{"formula": "NaLi3PtO4", "sg": "P1", "xc": "PBEsol", "energy relative to the Cm order with 58% unlike pairs [meV/atom]": 77.44}
{"formula": "HgZnSe2", "sg": "Cm", "case": "Cm order with 54% unlike pairs", "xc": "HSE06", "remark": "doubtful: it includes the strain energy of another functional's geometry", "energy relative to the Cm order with 58% unlike pairs [meV/atom]": 8.270}